DFT results

formula	space group	system	method	result
rock salt NbC(001) surface	Fm$\bar{3}$m, #225	d$_{slab}$ = 6.7 Å	GGA-PBE	⟨d$_{NN}$⟩ 2.166 Å; film thickness measured between the outermost atomic centers 4.609 Å; shortest interatomic distance d$_{min}$ 2.087 Å
Bi2O2S	I4/mmm	(101) surface, 7.3 Å film	GGA-PBEsol	⟨d$_{NN}$⟩ 2.294 Å; film thickness measured between the outermost atomic centers 5.748 Å; shortest interatomic distance d$_{min}$ 2.158 Å
Si$_2$CGe(010) surface	Cm, #8	d$_{slab}$ = 6.8 Å	GGA-PBEsol	⟨d$_{NN}$⟩ 1.978 Å; film thickness measured between the outermost atomic centers 6.349 Å; shortest interatomic distance d$_{min}$ 1.798 Å
ordered WS$_{0.5}$Se$_{1.5}$	P2/m, #10	free-standing 2D crystal, 1L nanosheet	PBE+D3(BJ)	⟨d$_{NN}$⟩ 2.473 Å; out-of-plane distance between the outermost atoms 3.422 Å; lattice parameter a 3.251 Å; b-axis lattice constant 5.627 Å
Na4PdPtAs4	C2/m	(100) surface, 13.6 Å film	GGA-PBE	⟨d$_{NN}$⟩ 2.724 Å; film thickness measured between the outermost atomic centers 11.91 Å; shortest interatomic distance d$_{min}$ 2.488 Å
1T-CrTe$_2$	P$\bar{3}$m1, #164	free-standing 2D crystal, 4L	rev-vdW-DF2	⟨d$_{NN}$⟩ 2.684 Å; out-of-plane distance between the outermost atoms 21.48 Å; average interlayer spacing 6.104 Å
TiBi$_2$AlO$_6$(11$\bar{2}$0) surface	R$\bar{3}$, #148	d$_{slab}$ = 5.5 Å	GGA-PBEsol	⟨d$_{NN}$⟩ 1.888 Å; film thickness measured between the outermost atomic centers 4.815 Å; shortest interatomic distance d$_{min}$ 1.715 Å
B3 AlP(110) surface	-	d$_{slab}$ = 9.7 Å	r²SCAN	⟨d$_{NN}$⟩ 2.342 Å; film thickness measured between the outermost atomic centers 8.081 Å; shortest interatomic distance d$_{min}$ 2.313 Å
NiSi2	Fm-3m	(111) surface, 9.3 Å film	GGA-PBEsol	⟨d$_{NN}$⟩ 2.311 Å; film thickness measured between the outermost atomic centers 7.554 Å; shortest interatomic distance d$_{min}$ 2.300 Å
CaAgP	P-62m	(10-10) surface, 18.0 Å film	GGA-PBEsol	⟨d$_{NN}$⟩ 2.689 Å; film thickness measured between the outermost atomic centers 16.89 Å; shortest interatomic distance d$_{min}$ 2.549 Å
Ta6Mo	C2/m	(001) surface, 21.7 Å film	GGA-PBEsol	⟨d$_{NN}$⟩ 2.754 Å; film thickness measured between the outermost atomic centers 20.35 Å; shortest interatomic distance d$_{min}$ 2.676 Å
ordered InAs$_{0.5}$Sb$_{0.5}$(010) surface	Cm, #8	d$_{slab}$ = 11.4 Å	GGA-PBEsol	⟨d$_{NN}$⟩ 2.787 Å; film thickness measured between the outermost atomic centers 9.520 Å; shortest interatomic distance d$_{min}$ 2.637 Å
HfSSe	P3m1, #156	free-standing 2D crystal, 3L	PBE+D3(BJ)	⟨d$_{NN}$⟩ 2.581 Å; out-of-plane distance between the outermost atoms 14.92 Å; average interlayer spacing 5.940 Å
epsilon-Au$_3$In(100) surface	-	d$_{slab}$ = 9.6 Å	GGA-PBE	⟨d$_{NN}$⟩ 2.970 Å; film thickness measured between the outermost atomic centers 7.694 Å; shortest interatomic distance d$_{min}$ 2.956 Å
Ga$_3$Al$_2$P$_2$As$_3$(11$\bar{2}$0) surface	R3m, #160	d$_{slab}$ = 8.0 Å	GGA-PBE	⟨d$_{NN}$⟩ 2.409 Å; film thickness measured between the outermost atomic centers 6.698 Å; shortest interatomic distance d$_{min}$ 2.331 Å
Ru$_5$Si$_3$(100) surface	Pbam, #55	d$_{slab}$ = 7.8 Å	DFT-LDA	⟨d$_{NN}$⟩ 2.393 Å; film thickness measured between the outermost atomic centers 6.739 Å; shortest interatomic distance d$_{min}$ 2.325 Å
In$_2$BAs$_3$(100) surface	Imm2, #44	d$_{slab}$ = 3.9 Å	GGA-PBEsol	⟨d$_{NN}$⟩ 2.206 Å; film thickness measured between the outermost atomic centers 2.393 Å; shortest interatomic distance d$_{min}$ 1.996 Å
LaCuOS	P4/nmm	(100) surface, 6.0 Å film	GGA-PBE	⟨d$_{NN}$⟩ 2.271 Å; film thickness measured between the outermost atomic centers 4.387 Å; shortest interatomic distance d$_{min}$ 2.225 Å
NiCu$_2$(100) surface	C2/m, #12	d$_{slab}$ = 11.4 Å	GGA-PBE	⟨d$_{NN}$⟩ 2.469 Å; film thickness measured between the outermost atomic centers 10.07 Å; shortest interatomic distance d$_{min}$ 2.395 Å
ordered CdSe$_{0.5}$Te$_{0.5}$(11$\bar{2}$0) surface	R3m, #160	d$_{slab}$ = 8.9 Å	GGA-PBEsol	⟨d$_{NN}$⟩ 2.643 Å; film thickness measured between the outermost atomic centers 7.500 Å; shortest interatomic distance d$_{min}$ 2.586 Å
ordered Sb$_2$Se$_{1.5}$Te$_{1.5}$(010) surface	C2/m, #12	d$_{slab}$ = 6.2 Å	GGA-PBEsol	⟨d$_{NN}$⟩ 2.743 Å; film thickness measured between the outermost atomic centers 4.443 Å; shortest interatomic distance d$_{min}$ 2.582 Å
CoNi$_2$Al$_2$(010) surface	Imm2, #44	d$_{slab}$ = 3.5 Å	GGA-PBE	⟨d$_{NN}$⟩ 2.390 Å; film thickness measured between the outermost atomic centers 1.982 Å; shortest interatomic distance d$_{min}$ 2.375 Å
Sb2SSeTe	R3m	sheet, 1 layer	r2SCAN+D3(BJ)	⟨d$_{NN}$⟩ 2.820 Å; out-of-plane distance between the outermost atoms 7.034 Å; lattice parameter a 4.049 Å
GeNiSi	-	film, in (110) orientation,, thickness ≈ 8 Å, Fe substituted for the outermost Si	GGA-PBEsol	⟨d$_{NN}$⟩ 2.325 Å; out-of-plane distance between the outermost atoms 5.973 Å; nearest-neighbor distance between a substituted site and the rest of the film 2.427 Å
LaNiBN(100) surface	P4/nmm, #129	d$_{slab}$ = 7.5 Å	GGA-PBE	⟨d$_{NN}$⟩ 1.862 Å; film thickness measured between the outermost atomic centers 5.609 Å; shortest interatomic distance d$_{min}$ 1.384 Å
HfO$_2$(010) surface	P2$_1$2$_1$2, #18	d$_{slab}$ = 7.7 Å	GGA-PBEsol	⟨d$_{NN}$⟩ 1.990 Å; film thickness measured between the outermost atomic centers 6.931 Å; shortest interatomic distance d$_{min}$ 1.911 Å
chalcopyrite BeSiN2	I-42d	(110) surface, 7.2 Å film	GGA-PBE	⟨d$_{NN}$⟩ 1.707 Å; film thickness measured between the outermost atomic centers 5.883 Å; shortest interatomic distance d$_{min}$ 1.616 Å
ordered ZnS$_{0.5}$Se$_{0.5}$(11$\bar{2}$0) surface	P3m1, #156	d$_{slab}$ = 5.9 Å	GGA-PBE	⟨d$_{NN}$⟩ 2.334 Å; film thickness measured between the outermost atomic centers 4.362 Å; shortest interatomic distance d$_{min}$ 2.269 Å
tetragonal BaO$_2$(110) surface	-	d$_{slab}$ = 13.3 Å	r²SCAN	⟨d$_{NN}$⟩ 1.889 Å; film thickness measured between the outermost atomic centers 10.69 Å; shortest interatomic distance d$_{min}$ 1.491 Å
TiNbRu$_2$(110) surface	Fm$\bar{3}$m, #225	d$_{slab}$ = 8.9 Å	GGA-PBE	⟨d$_{NN}$⟩ 2.623 Å; film thickness measured between the outermost atomic centers 6.763 Å; shortest interatomic distance d$_{min}$ 2.524 Å
CsCl-type CsBr	Pm-3m	(110) surface, 12.0 Å film	GGA-PBEsol	⟨d$_{NN}$⟩ 3.631 Å; film thickness measured between the outermost atomic centers 8.946 Å; shortest interatomic distance d$_{min}$ 3.620 Å
Hf2Se3S	-	sheet	GGA-PBEsol	⟨d$_{NN}$⟩ 2.605 Å; out-of-plane distance between the outermost atoms 3.189 Å; lattice parameter a 7.361 Å; mean bond length at the Se site for 3-fold coordination 2.657 Å; mean bond length at the S site for 3-fold coordination 2.538 Å